Calculated properties

α-quartz O₂Si (space group P3₂21, trigonal), Ge–O defect pair (Ge_Si–Oᵢ), charge +1, spin 1/2, about C1 symmetry, nucleus: O with 1 O at 1.31 Å and 1 Ge at 1.93 Å, part of the defect and with the most spin by r2SCAN on HSE06 geometries => integrated spin magnetization in the atom's Voronoi volume 0.486 electrons
interstitial F in amorphous InGaZnO4 (cooled at 270 K/ps), charge -1, as a fluoride ion, with F bonded to Ga at 1.98 Å, In at 2.18 Å by r2SCAN meta-GGA (remark: a learned potential made the glass) => largest harmonic vibrational wavenumber with only the defect atoms free to move 426 cm⁻¹, Bader charge on that F atom -0.81 e
gaseous As(SH)⁺, doublet, cation of: (sulfanyl)arsenic by ωB97X-D3(BJ) => harmonic wave number ν̃ of vibration 1 of 3 in order of increasing energy 533 cm⁻¹, harmonic wave number ν̃ of vibration 2 of 3 in order of increasing energy 756 cm⁻¹, harmonic wave number ν̃ of vibration 3 of 3 in order of increasing energy 2646 cm⁻¹
reaction RhCp(CO)2* + O* → RhCp(CO)* + CO2* on Rh(211) by rev-vdW-DF2 (remark: this method missed its lab check; a bond is so stretched that an adsorbate may be little more than its pieces; the saddle is only one stage's, and another may be higher; the barrier may be far too high, as the path may not begin at the reactant's lowest pose; DFT didn't follow the whole path) => transition-state energy relative to the separately adsorbed reactants 1.56 eV